Computed values

Crystal & Symmetry & System & Functional & Remark & ΔE_sub [eV] \\
\hline
Al2Ru & Fddd, orthorhombic & Ru-site Cu, 1/8 substitution & r²SCAN+rVV10 & - & 2.99 \\
PdMoTi2 & P4/mmm, tetragonal & Mo-site W, 1/8 substitution & HSE06 & - & 0.37 \\
WSeTe & Pmmn & P substituting for Se, 1 in 8 & r²SCAN+rVV10 & - & 1.16 \\
stannite CdCu2GeSe4 & - & Cu-site Ga, 1/8 substitution & HSE06 & doubtful: it includes the strain energy of another functional's geometry & 1.63 \\